DFT results

1. borophosphosilicate glass (Si28B6P4O75, B:P:Si = 3:2:14), reaction P-O + CH3OH → P-OCH3 + H-O of one molecule with one P-O bond, at the saddle point for cleavage of one representative 1.57 Å bond between the attacked P, bound to 4 O, and the leaving O, bridging 1 P and 1 Si at 163°: r2SCAN+rVV10 (remark: the glass is a bond-switching model; other bonds change too; the highest of 2 saddles; the H passes by way of another atom; a higher saddle may lie on the way) separation between the P under attack and the departing O 2.40 Å, P–O distance (attacked atom to the molecule's O) 1.54 Å, distance between the attacking molecule's oxygen and the transferring hydrogen 2.77 Å, interatomic distance between the departing O and the migrating H 1.69 Å